Q: What does rev-vdW-DF2//r2SCAN+rVV10 give for the reaction Si-H* + Ru(PhEt)(Et-chd) → Si-Ru(Et-chd)(PhEt·H)* (Ru(PhEt)(Et-chd) = (1-ethyl-1,4-cyclohexadiene)(ethylbenzene)ruthenium) on H-terminated 4H-SiC(0001) (one H per surface Si atom) (0.98 nm² cell) (remark: not checked against measurements; on the hexagonally stacked one of this polytype's two terraces)?
A: The reaction energy (from the separated reactants to the adsorbed products) is 1.83 eV.

Task: estimate the transition-state theory on r2SCAN+rVV10 result for tetrakis(dimethylamido)hafnium adsorbed on a full inhibitor layer of (dimethylamino)dimethyl(octyl)silane (bound by SiMe2(nOct)(NMe2) → SiC12H28N* + ½ H2; 1.9 per nm²), less one molecule per cell, on clean (0001) surface of ruthenium (1.57 nm² cell, gas at 10 Pa) (remark: not checked against measurements; a better pose may have been missed; the reference layer relaxed to a lower form; with estimated vibrations).
Answer: log10 of the equilibrium fractional coverage by the intact molecule, ignoring reactions (250 °C) -4.2

Q: What does rev-vdW-DF2//r2SCAN+rVV10 give for the reaction [C2H5S]* + HfCl4 → Cl* + [C2H5S]HfCl3 at a full inhibitor layer of diethyl disulfide (bound by Et2S2 → 2 C2H5S*; 2.7 per nm²) on clean (111) surface of copper (1.48 nm² cell) (remark: not checked against measurements; from a constrained structure, not a true saddle; the products lie above the transition state; the top may be a constrained point on the way into the layer)?
A: The transition-state energy (relative to the separated reactants) is -0.35 eV.

Q: What does r2SCAN+rVV10 give for MoCl5 adsorbed on a full inhibitor layer of pinacolborane (bound by HBpin → BC6H12O2* + ½ H2; 2.6 per nm²), less one molecule per cell, on clean (110) surface of molybdenum (1.54 nm² cell)?
A: The height of the precursor's Mo above the undisturbed layer's top heavy atom is -3.2 Å.

Q: What does r2SCAN+rVV10 give for the reaction Ru(dmbd)(CO)3 → C9H9O3Ru* + H* (by C-H scission, with the H going to the surface's N; Ru(dmbd)(CO)3 = tricarbonyl(2,3-dimethylbutadiene)ruthenium) on bare TaN(100) (cubic, distorted) (1.54 nm² cell) (remark: a structure isn't fully relaxed; the ideal slab's distortion is peculiar to this cell)?
A: The H-N distance at the transition state (a bond that the reaction forms) is 1.26 Å, the C-H distance at the transition state (a bond that the reaction breaks) is 1.53 Å and the lower bound on the transition state's imaginary frequency is 1327 cm-1.

Task: estimate the transition-state theory on HSE06-D3(BJ)//r2SCAN+rVV10 result for MoCl5 adsorbed on a full inhibitor layer of benzoic acid (bound by PhCOOH + OH* → C7H5O2* + H2O; 3.4 per nm²) on amorphous SiO2 with 4.1 OH per nm² (1.45 nm² cell) (remark: not checked against measurements; one patch of a glass that a learned potential made; the slab has a lower form; with estimated vibrations).
Answer: Arrhenius activation energy of molecular desorption (400 °C) 0.69 eV, log10 of the rate constant of molecular desorption in s⁻¹ (250 °C) 9.8, log10 of the rate constant of molecular desorption in s⁻¹ (400 °C) 11.4 and log10 of the rate constant of molecular desorption in s⁻¹ (550 °C) 12.3

Task: estimate the transition-state theory on r2SCAN+rVV10 result for the reaction Mo(NtBu)2(NMe2)2 → Mo(NtBu)2(NMe2)* + NMe2* (Mo(NtBu)2(NMe2)2 = bis(tert-butylimido)bis(dimethylamido)molybdenum) at a full inhibitor layer of butanethiol (bound by BuSH → C4H9S* + ½ H2; 6.1 per nm²), less one molecule per cell, on bare W(110) (1.48 nm² cell, gas at 10 Pa) (remark: not checked against measurements; a surface atom is drawn up, over an unknown barrier; from a constrained structure, not a true saddle; the reference layer relaxed to a lower form; with estimated vibrations).
Answer: Arrhenius activation energy of the reaction from the adsorbed state (250 °C) 6.37 eV, log10 of the prefactor of the reaction from the adsorbed state in s⁻¹ (250 °C) 9.3, log10 of the rate constant of the reaction from the adsorbed state in s⁻¹ (250 °C) -52.1 and log10 of the reaction probability per collision (250 °C) -65.6

Task: estimate the transition-state theory on optB88-vdW//r2SCAN+rVV10 result for the reaction O-H* + MoO2Cl2 → O-MoO2Cl* + HCl at a full inhibitor layer of acetic acid (bound by AcOH + OH* → C2H3O2* + H2O; 4.1 per nm²), less one molecule per cell, on native oxide of molybdenum, modeled as amorphous MoO3 with 4.1 OH per nm² (1.46 nm² cell, gas at 10 Pa) (remark: not checked against measurements; a structure isn't fully relaxed; from a constrained structure, not a true saddle; one patch of a glass that a learned potential made; the reference layer relaxed to a lower form; with estimated vibrations).
Answer: Arrhenius activation energy of the reaction from the adsorbed state (400 °C) 0.39 eV, log10 of the rate constant of the reaction from the adsorbed state in s⁻¹ (400 °C) 10.3 and log10 of the reaction probability per collision (400 °C) -3.0

Task: estimate the ωB97M-V//r2SCAN+rVV10 result for the reaction Cl* + Hf(NEtMe)4 → NEtMe* + HfCl(NEtMe)3 (Hf(NEtMe)4 = tetrakis(ethylmethylamido)hafnium) on β-Si3N4(0001) slab with surface densities of 6.0 nm⁻² for Cl and 6.0 nm⁻² for NH (1.50 nm² cell) (remark: not checked against measurements).
Answer: reaction energy (from the separated reactants to the adsorbed products) -1.69 eV, reaction energy (from the separated reactants to the separated products) -0.96 eV and desorption energy of the gaseous product 0.74 eV

Q: What does transition-state theory on r2SCAN+rVV10 give for the reaction GeCl4 → GeCl3* + Cl* (opening one of the surface's Si-Ge bonds) on Si0.5Ge0.5(100)(2×1) at 1 ML Cl coverage (one Cl on each dimer atom) (1.22 nm² cell, gas at 10 Pa) (remark: this method missed its lab check on sticking probabilities; a lower path may exist; one random arrangement of the alloy; the product can fall back, so it assumes a further step that takes 1 s)?
A: The log10 of the net rate per site in s⁻¹, ignoring competing reactions (150 °C) is -31.0, the log10 of the net rate per site in s⁻¹, ignoring competing reactions (250 °C) is -25.0, the log10 of the net rate per site in s⁻¹, ignoring competing reactions (350 °C) is -20.9 and the log10 of the net rate per site in s⁻¹, ignoring competing reactions (450 °C) is -18.7.

Q: What does transition-state theory on r2SCAN+rVV10 give for butylsilane adsorbed on a-HfO2 slab with 6.7 surface OH per nm² (1.19 nm² cell) (remark: not checked against measurements; one patch of a glass that a learned potential made)?
A: The Arrhenius activation energy of molecular desorption (250 °C) is 0.74 eV, the log10 of the prefactor of molecular desorption in s⁻¹ (250 °C) is 17.3, the log10 of the rate constant of molecular desorption in s⁻¹ (150 °C) is 8.4, the log10 of the rate constant of molecular desorption in s⁻¹ (250 °C) is 10.1, the log10 of the rate constant of molecular desorption in s⁻¹ (350 °C) is 11.3 and the log10 of the rate constant of molecular desorption in s⁻¹ (450 °C) is 12.1.

Task: estimate the RPBE//r2SCAN+rVV10 result for the reaction Ru(EtCp)2 → C14H17Ru* + H* (by C-H scission; Ru(EtCp)2 = bis(ethylcyclopentadienyl)ruthenium) on Co(0001) surface with a full monolayer of hydrogen adsorbed at fcc sites (0.84 nm² cell) (remark: not checked against measurements).
Answer: reaction energy (from the separated reactants to the adsorbed products) 2.71 eV